Compound & System & Method & Remark & Result \\
\hline
NiSi2(111) slab with one Ti atom substituted at the Ni site 3.8 Å below its Si-terminated surface & - & BEEF-vdW on rescaled rev-vdW-DF2 geometries & the same calculation in rev-vdW-DF2 missed its lab check on pure metals; a whole plane shifted sideways, so it may depend on the slab's size & Ti-on-Ni substitutional formation energy E_form with chemical potentials from the elemental solids (Ni ferromagnetic) 1.66 eV \\
acetylacetone (enol) adsorbed on hydroxylated monoclinic HfO2(001), with 7.6 bridging OH per nm² & molecular adsorption, coverage 0.95 nm⁻² & HSE06-D3//r2SCAN+rVV10 & not checked against measurements; at best metastable, as a reacted form is lower in r2SCAN+rVV10 & adsorption energy, negative when adsorption is favourable -1.19 eV \\
pristine NiAl(110) & surface Ni atom (bonded to 6 Al and 4 Ni, and to I of the adsorbate; 0.1 Å below the adsorbate-free surface's top heavy atom; one of 2 alike) beside intact adsorbed SiH2I2, surface coverage 1.08 nm⁻² & PBEsol ΔSCF on r2SCAN+rVV10 geometries & its lab check passed, but had no case like this; partly dissociated, with a bond stretched by over 18% & Fermi-referenced Ni 2p3/2 XPS binding energy calibrated to a single measured peak 852.64 eV; Ni 2p3/2 core-level shift with respect to the substrate line -0.23 eV \\
cleavage of free SnOI2⁺ into SnI2 and O with the charge retained on the O fragment & - & ωB97M-V//ωB97X-D3(BJ) & not checked against measurements & ΔE of dissociation at 0 K 7.26 eV \\